First-principles data

Task: estimate the DFT (r2SCAN) result for VYGe3 [P63/mmc].
Answer: formation energy -0.52 eV/atom

Task: estimate the r²SCAN+rVV10 result for US2I2 [C2/m].
Answer: formation energy -1.12 eV/atom

Q: What does DFT (r2SCAN) give for WPaKO6 [Imma]?
A: The formation energy is -2.87 eV/atom.

Q: What does DFT (r2SCAN) give for Ga3Ir4TiLa2 [P-4m2]?
A: The formation energy is -0.84 eV/atom.

Q: What does DFT (r2SCAN) give for Ho2Si2O7 [P-1]?
A: The formation energy is -3.53 eV/atom.

Task: estimate the DFT (r2SCAN) result for TcBa2LiN4 [P21/m].
Answer: formation energy -0.90 eV/atom

Q: What does r²SCAN+rVV10 give for ZrRb2S4 [Pbca]?
A: The formation energy is -1.53 eV/atom.

Task: estimate the r²SCAN+U result for LiMnP2O8 [P-1].
Answer: formation energy -2.15 eV/atom

Q: What does DFT (r2SCAN) give for In3Zn8Sr3 [Immm]?
A: The formation energy is -0.29 eV/atom.

Task: estimate the r²SCAN+rVV10 result for La4AsP3 [Cmmm].
Answer: formation energy -1.82 eV/atom

Task: estimate the DFT (r2SCAN) result for ZnSrC [C2/m].
Answer: formation energy -0.15 eV/atom

Task: estimate the DFT (r2SCAN) result for AgPd6Zr [P4/mmm].
Answer: formation energy -0.47 eV/atom